Calculated properties

Pu₃Br₇F in #8 | r²SCAN+rVV10 | ΔH_f -2.10 eV/atom
gold chromium sulfide (AuCrS₂) in #166 | r2SCAN | ΔH_f -0.76 eV/atom
SrAl₃.₆Ga₀.₄O₇ in #15, random-alloy phase | r2SCAN | ΔH_f -3.21 eV/atom
Fe₀.₅Ti₀.₅B in #62, random-alloy phase | r2SCAN | ΔH_f -0.54 eV/atom
BN₀.₀₃₁As₀.₉₆₉ in #216, random-alloy phase | r2SCAN | ΔH_f -0.09 eV/atom
Cu₂Zn₀.₅Co₀.₅GeS₄ in #121, random-alloy phase | r2SCAN | ΔH_f -0.51 eV/atom
Mg₀.₂₅Ni₀.₇₅Ta₂O₆ in #136, random-alloy phase | r²SCAN+U | ΔH_f -2.90 eV/atom
Zn₀.₇₅Ti₀.₂₅NiSb in #216, random-alloy phase | r2SCAN | ΔH_f -0.35 eV/atom
Fe₀.₇₅Ni₂.₂₅P in #82, random-alloy phase | r2SCAN | ΔH_f -0.37 eV/atom
scandium chromium oxide (ScCrO₄) in #141 | r2SCAN | ΔH_f -2.69 eV/atom
gadolinium pyrosilicate in #14 | r2SCAN | ΔH_f -3.43 eV/atom
Y₀.₃₇₅La₀.₆₂₅ScO₃ in #62, random-alloy phase | r2SCAN | ΔH_f -3.83 eV/atom